Simulation summary

| Crystal | Symmetry | System | Functional | Remark | Result |
|---|---|---|---|---|---|
| hydroxylated (1̄11) surface of monoclinic HfO₂ with 2.3 terminal OH/nm² and 2.3 bridging OH/nm² | - | band of the bend of CH bonded to two C and Hf (mixed with the C-C stretch of CH bonded to two C and Hf; the highest in wavenumber of 6 such; 4 modes per cell) at the reacting site after the step O-H* + HfCp2Cl2 → O-Hf(C5H5)2Cl* + HCl, 1.3 nm² cell | rev-vdW-DF2 | not checked against measurements; the product may have lower forms | IR intensity per cell with the field normal to the surface 2.2 km/mol |
| uncovered (110) face of molybdenum | - | N atom (bonded to 2 C and Zr, and to Mo of the surface; one of 3 alike) of intact adsorbed Zr(NEtMe)4, coverage 0.65 per nm² | RPBE ΔSCF on r2SCAN+rVV10 geometries | its lab check passed, but had no case like this | binding energy of the N 1s photoemission line (zero at the Fermi level, calibrated using one measured line) 398.57 eV |
| C on Ga's site with added H near the interface of Al2O3 on GaN(0001) | - | 3.3 Å into the GaN from interface 1, the Ga face, (0001), of GaN against Al2O3 | HISS | one site in one model; not checked against measurements | hydrogen binding energy (positive when bound, relative to the free atom) for a charge-conserving reaction at q = 0 3.63 eV; H binding energy Eb (free-atom reference, positive if bound, EF at the GaN CBM) 3.23 eV |
| interstitial Co in amorphous As₂Se₃ | - | charge 0, mean over cells | r2SCAN | not checked against measurements; a learned potential made the glass; the guest binds to a flaw of the glass in some cells; a lower path may be missing | Em for migration 10 Å away from the lowest-energy site 1.43 eV |
| alpha-GeSe | Pnma | interstitial Cr | r2SCAN+rVV10 with HSE06 band edges | a lower state may be missing; a further charge may be stable | minimum stable charge q_min -1 e |
| V_O complex with 2 N replacing 2 neighboring O, near the a-HfO₂/a-SiO₂ interface | - | 1.2 Å into the amorphous HfO2 from interface 1 | HSE06 | one site in one model; involves a charge at which two N have bonded as N2 or its anion | net spin magnetic moment in charge state +4 0.00 μ_B |
| third transition state in the aqueous cleavage of the Si-N bond of Si(NH2)2(OH)-N(SiH3)2 (a cluster model of silicon nitride) by H3PO4 with H3O⁺ | - | 3 further explicit waters, etchant at 1 mol/L, its parts already together, associative path; at this point: Si-O forms and H transfer | B3LYP-D4/C-PCM | - | distance between the central Si and the leaving N 1.803 Å; absolute value of the imaginary frequency 645 1/cm; Si-O distance (forming bond) 1.936 Å; entering group–reaction centre–leaving group angle 176 deg |
| amorphous In-Ga-Zn oxide (In:Ga:Zn = 10:1:1) | - | O atom (neighbours Ga at 1.84 Å (which has 4 O), In at 2.02 Å (6 O), In at 2.10 Å (6 O); 2.98 Å from the defect) at an O vacancy (charge 0; the missing O was bonded to 2 Ga and 1 Zn; nearest metals Ga at 1.5 Å, Ga at 1.7 Å, Zn at 2.1 Å, Ga at 3.2 Å and In at 3.5 Å) | r2SCAN | such values missed their lab check; a learned potential made the glass; it may ionize in a larger cell | electric quadrupole coupling constant C_Q of the O-17 nucleus 5.11 MHz; EFG tensor asymmetry 0.67 |
| ZrO₂:Sc (Pca2₁, 12.5% cation-site substitution, 3.12% of O sites vacant for charge balance) | - | clamped to the polar phase's (001) plane at 0% biaxial strain, in its own lowest orientation, one quasi-random Zr28Sc4O62 cell | PBEsol | not checked against measurements | total energy relative to the ferroelectric orthorhombic (Pca2_1) film 0.0 meV per formula unit |
| BAs (F-43m) with Sn on 6.25% of the B sites (2.3×10²¹ cm⁻³) | - | periodic array of neutral dopants, at the undoped r2SCAN lattice, no spin-orbit coupling | LAK on r2SCAN geometries | not checked against measurements | band velocity at the Fermi surface normalized to the undoped band's (corrected for the dopant array's band folding) 0.98; fraction of spectral weight remaining in the unfolded band at the Fermi surface (FS) 84 %; site-projected band weight on Sn (Fermi surface) 10 %; site-projected band weight at the Fermi surface (replaced atom, before doping) 2.7 % |
| uncovered (111) face of palladium | - | O atom (bonded to 3 Pd of the surface) of adsorbed atomic O, coverage 0.95 per nm² | r2SCAN ΔSCF on r2SCAN+rVV10 geometries | - | binding energy of the O 1s photoemission line (zero at the Fermi level, calibrated using one measured line) 529.44 eV |
| monoclinic ZrO2 | P21/c | Al on Zr's site next to N on O's site, charge +3, spin 1/2, on the O site with 3 Zr at a mean 2.09 Å, about C1 symmetry, nucleus: Zr with 6 O at 2.01 to 2.28 Å and 1 N at 2.86 Å, 2.86 Å from the atom with the most spin | PBEsol on HSE06 geometries | the isotropic part lacks core polarization | axial hyperfine parameter b of ⁹¹Zr (defined by A∥ = a + 2b) -2.23 MHz |
| bare Ge(100), with buckled dimers (p(2×2)) | - | band of the antisymmetric C-H stretch of CH3 bonded to N (the lower in wavenumber of 2 such; one mode per cell) at the reacting site after the step Hf(NEtMe)4 → Hf(NEtMe)3* + NEtMe*, 1.3 nm² cell | r2SCAN+rVV10 | the product may have lower forms | harmonic vibrational wavenumber ν̃ 2982 1/cm; anharmonic frequency (Morse estimate) 2850 1/cm; harmonic frequency of the deuterated isotopologue (D replacing H) 2210 1/cm |
| interstitial Au in amorphous Al₂O₃ | - | charge -1, Fermi level at mid-gap, mean over cells' lowest sites | PBEsol on r2SCAN geometries | not checked against measurements; a learned potential made the glass | solution energy with bulk gold as the reference state 2.67 eV; solution energy relative to a free gold atom -1.06 eV |
| adsorbate-free α-quartz SiO₂(0001) terminated by siloxane bridges | - | etch step (*O)3SiF + HF(g) + HF(g) → (*O)2SiF2 + *OH + HF(g) (HF breaking the Si-O back bond, with a second HF as the proton's relay; once the site has reacted with 1 HF), 1.44 nm² cell | HSE06-D3(BJ)//r2SCAN+rVV10 with a CCSD(T) cluster correction | r2SCAN+rVV10 missed its lab check on barriers; a better way to the gas may need less | ΔE_overall (maximum of later-state minus earlier-state energy, incl. desorption) 1.04 eV |
| tetragonal SrTiO₃ | I4/mcm | point defect Cd_{Ti}, charge -2, atom: Sr with 12 O at 2.59 to 2.98 Å, 3.4 Å from the defect | HSE06 ΔSCF on r2SCAN geometries | such values missed their lab check, which had only other elements | Sr 3d binding energy shift with respect to the pristine bulk 0.15 eV |
| entrance-channel complex of the gas-phase protolysis reaction Co(acac)2 + CH₃CH(CH₃)OH = Co(CH₃CH(CH₃)O)(acac) + Hacac | - | quartet; Hacac: acetylacetone (enol), acac: acetylacetonate | ωB97X-D3(BJ) | - | entropy minus the summed entropies of the isolated reactants, all at 1 bar and 298 K -168.6 J/(mol K); net charge of the first reactant fragment from Hirshfeld population analysis -0.15 e; net spin population on the first reactant fragment 2.96 |
| clean Si(001)-2×1 | - | band of the As-H stretch of AsH2 bonded to Si (the lower in wavenumber of 2 such; one mode per cell) at the reacting site after the step AsH3(g) → AsH2* + H* (at the two atoms of one dimer (bare Si and bare Sn)), 2.4 nm² cell | r2SCAN+rVV10 | not checked against measurements; the product may have lower forms | IR intensity per cell with the field normal to the surface 0.3 km/mol |
| a-GaZnO (Ga:Zn = 1:1) | - | O atom (neighbours Ga at 1.83 Å (which has 5 O), Zn at 1.96 Å (4 O), Zn at 1.98 Å (4 O)), defect-free, quenched sample 3, 1 eV broadening, energy scale calibrated to ZnO's measured peak | r2SCAN with half a core hole | not checked against measurements; a learned potential made the glass | O K-edge σ_abs at peak 1 of 2 1.22 Mb; maximum cross-section σ_max of O K-edge absorption peak 2 of 2 1.02 Mb |
| GaN(101̄0) with a single OH on each outermost Ga and a single H on each outermost N | - | recoil ejection of Ga(OH) from the surface, kick along the outward normal to the group Ga(OH) as a whole, which has 3 Ga-N bonds to the surface and whose Ga lies 2.15 Å below the highest atom, 0.99 nm² cell at 0 K, one trajectory after a recoil of 12.06 eV | r2SCAN molecular dynamics | - | outward normal displacement Δz of Ga(OH) at 139.3 fs 3.51 Å |
| MgZnO₂ (Pmc21) with 6.25% of the Zn sites occupied by Ta (1.3×10²¹ cm⁻³) | - | ordered alloy, periodic array of neutral dopants, at the undoped r2SCAN lattice, third-lowest competing form, site symmetry m | r2SCAN | not checked against measurements | energy relative to the preferred form with site symmetry m 0.30 eV; mean nearest-neighbour distance of tantalum 2.014 Å; length of the shortest bond to tantalum 1.914 Å; maximum nearest-neighbour distance of Ta 2.157 Å; Ta offset from the regular lattice position 0.33 Å; net magnetisation per impurity atom 1 μ_B |
| alpha-Al₂O₃ | R3̄c | Hf_{Al}-Hf_{Al} associate, charge 0, spin 1, about Ci symmetry, nucleus: O with 3 Al at 1.84 to 2.11 Å and 1 Hf at 2.11 Å, 2.11 Å from the atom with the most spin, mean of 2 alike | PBEsol on HSE06 geometries | the ground state is unsure | isotropic ¹⁷O hyperfine constant A_iso -0.97 MHz; axial component of the ¹⁷O hyperfine tensor, (A∥ − A_iso)/2 -2.16 MHz; CQ(¹⁷O) 2.53 MHz; atomic spin population (Voronoi partitioning) 0.054 electrons |
| ZrB₂ | P6/mmm | yttrium diffusing by the vacancy mechanism, on Zr's site, paired with a vacancy of Zr | PBEsol on r2SCAN geometries | the same calculation in r2SCAN missed its lab check; may not be converged with the cell's size | activation energy for diffusion with a frozen-in vacancy concentration 6.26 eV |
| ordered Hf₀.₅Zr₀.₅O₂ | Pc | C_{O}-Ti_{Hf} associate, polar orthorhombic phase, Hf and Zr in alternate (001) planes, charge +1, spin 1/2, on the O site with 2 Hf and 1 Zr at a mean 2.11 Å, about C1 symmetry, nucleus: Zr with 6 O at 2.03 to 2.28 Å and 1 C at 2.59 Å, 2.59 Å from the atom with the most spin | PBEsol on HSE06 geometries | hardly checked against measurements for such a metal; this charge is never the stable one; the isotropic part is numerically unsure by about 3 MHz; the isotropic part lacks core polarization | a_iso(⁹¹Zr) -66.8 MHz |
| homogeneous gas-phase protolytic reaction between SiI(CH₃)₃ and HI producing SiI₂(CH₃)₂ and CH₄ | - | - | r2SCAN-D4//ωB97X-D3(BJ) | - | reaction enthalpy ΔHr (298 K) -83.0 kJ mol⁻¹ |
| antipolar orthorhombic (Pbca) ZrO₂ co-doped with 3.12 cat.% Mg and 6.25 cat.% Nb | - | stress-free, one quasi-random Zr29Nb2MgO64 cell | r2SCAN+rVV10 | not checked against measurements | total energy relative to the ferroelectric orthorhombic phase (Pca21) -12.8 meV per formula unit |
| sinoite (Si₂N₂O) | - | C_{N}-N_{O} associate, charge -1, spin 1/2, about C1 symmetry, nucleus: Si with 3 N at 1.62 to 1.76 Å and 1 C at 1.82 Å, 1.82 Å from the atom with the most spin | DD-PBE0 on HSE06 geometries | the isotropic part lacks core polarization | isotropic hyperfine interaction with the ²⁹Si nucleus 27.8 MHz; ²⁹Si anisotropic hyperfine parameter b (with A∥ = a + 2b) 0.70 MHz |
| zircon-type ZrSiO₄ | - | point defect Hᵢ, charge 0, spin 1/2, about C1 symmetry, nucleus: O with 1 Si at 1.61 Å and 2 Zr at 2.16 to 2.19 Å, 2.16 Å from the atom with the most spin | r2SCAN on HSE06 geometries | this charge is never the stable one | atomic spin population (Voronoi partitioning) 0.037 electrons |
| clean Ag(111) single-crystal surface | - | ordered monolayer of the phosphonic acid C6H7O3P (R-PO(OH)2 → RPO3* + H2, R = phenyl), 4.63 molecules per nm², 2 per cell | rev-vdW-DF2 | - | average number of bonds to the surface 7 per molecule; average O–Ag bond length (molecule–surface) 2.40 Å |
| reaction CH₃CH(CH₃)OH* → CH₃CH(CH₂)OH* + H* on Ru(0001) precovered with 1.3 COD per nm² | - | 1.59 nm² cell, cod: 1,5-cyclooctadiene | optB88-vdW//rev-vdW-DF2 | the same calculation in rev-vdW-DF2 missed its lab check on clean surfaces' barriers; the clean surface's cell may differ in width | change in apparent activation energy relative to the clean surface, both measured from the gas phase 0.30 eV |
| GaF3(01-12) at its fivefold site | - | reaction Ga(acnac)* + 2 F* → Ga vacancy + GaF2(acnac)(g) (acnac = 4-iminopent-2-en-2-olate) at a top Ga atom (originally bonded to 5 F), 2.01 nm² cell | r2SCAN+rVV10 | not checked against measurements | ΔE_des of the etch product 4.93 eV |
| CH₃CH(CH₃)NC(CH₃)N* → CH₃CH(CH₃)NCCH₃* + N* step on a θ-CuAl₂(101) slab with mixed Al/Cu termination | - | - | rev-vdW-DF2 | not checked against measurements; the surface itself rearranges | ΔE_rxn (species adsorbed separately) -0.06 eV |